Calculated properties

amorphous InGaZnO4 after 7.7 per nm² O-to-2 F replacements on the bare surface, recoil ejection of ZnF from the surface, kick along the outward normal to the group ZnF as a whole with ligands that it shared with its neighbours, which has 1 Zn-O, 3 Zn-F and 1 F-Ga bonds to the surface and whose Zn lies 1.01 Å below the highest atom, 1.16 nm² cell at 0 K by r2SCAN molecular dynamics (remark: not checked against measurements; may be off, as the trajectory didn't conserve energy well; a learned potential made the glass) -> estimated outward kinetic energy of the ejected ZnF2 after a recoil of 7.113 eV 0.14 eV